Calculated properties

1. bare Pt(111) slab, surface Pt atom (bonded to 9 Pt, and to Cl of the adsorbate; level with the adsorbate-free surface's top heavy atom; one of 3 alike) beside the adsorbed product of the step TiCl4 → TiCl3* + Cl*, coverage 0.94 per nm²: PBEsol ΔSCF on r²SCAN+rVV10 geometries (remark: its lab check passed, but had no case like this; the program warned about the relaxation's electronic state; the product may have lower forms) E_B(Pt 4f7/2) (E_F = 0, calibrated to one experimental line) 70.92 eV, Pt 4f7/2 BE shift from the substrate signal -0.15 eV